Simulation summary

PBE+D3(BJ) predicts that TeF4 (P212121) (+4.5% shear strain between [001] and [010]) has an electron effective mass of 1.29 electron masses.